{"formula": "orthorhombic ordered Hf0.5Ti0.5N(010) surface", "sg": "Pmmn, No. 59", "case": "film 6.6 angstroms in thickness", "xc": "WC", "DOS within ~0.2 eV of EF [states/eV per atom]": 0.365}